According to r²SCAN+rVV10, Ta on Cd's site in Mg3CdTe4 (P-43m) (an ordered alloy) has a d<sub>min</sub>(Ta–Te), q = +3 of 2.61 Å, a magnitude of the Ta displacement from its lattice site for defect charge +3 of 0.02 Å, a d<sub>min</sub>(Ta–Te), q = 0 of 2.79 Å and a magnitude of the Ta displacement from its lattice site for defect charge 0 of 0.09 Å.